First-principles data

* Be2S4Si in P-42m: r²SCAN+rVV10 density 2.37 g/cm³, energy above competing phases 20 meV/atom, cohesive energy 4.56 eV/atom